Simulation summary

When monolayer 2H-MoTe2:V (free-standing), V on the Mo site with an adjacent vacancy of Te is calculated with hybrid DFT (HSE06) (remark: such sites, shapes and spins missed their lab check), the V–Te bond length to the nearest neighbor (q = -2) is 2.64 angstrom and the q_Bader(V), charge state -2 is 1.08 e. We ran DD-RSH-CAM on antimony-site vanadium in rhombohedral antimony(III) telluride (R-3m) (remark: this charge state isn't settled) and found that its nearest-neighbor V-Te distance (charge state -1) is 2.90 angstrom and its V dopant offset from the lattice site at q = -1 is 0.22 angstrom.